We ran r2SCAN on TiSn3S4Se4 in Cm (-3% uniaxial strain along [100]) and found that its energy relative to the unstrained cell is 4.984 meV/atom and its uniaxial stress, positive in tension is -2.092 GPa.